Simulation summary

With DD-PBE0 on HSE06 geometries, we obtain for a fluorine interstitial defect next to a magnesium dopant on a gallium site in gallium(III) nitride (charge -1, spin 1/2, about Cs symmetry, nucleus: Ga with 4 N at 1.95 to 1.96 Å, 1.95 Å from the atom with the most spin, mean of 2 alike) a ⁶⁹Ga nuclear quadrupole coupling eQV_zz/h of 18.3 MHz and a Voronoi atomic spin population ρ of -0.006 electrons.
With PBEsol on HSE06 geometries, we obtain for Ca on Ga's site next to F on O's site in β-Ga2O3 (space group C2/m) (charge +1, spin 1/2, on the O site with 3 Ga at a mean 1.91 Å and the Ga site with 6 O at a mean 2.00 Å, about C1 symmetry, nucleus: Ga with 6 O at 1.94 to 2.08 Å, 4.4 Å from the atom with the most spin) a ⁶⁹Ga nuclear quadrupole coupling eQV_zz/h of 11.4 MHz and a Voronoi atomic spin population ρ of 0.000 electrons.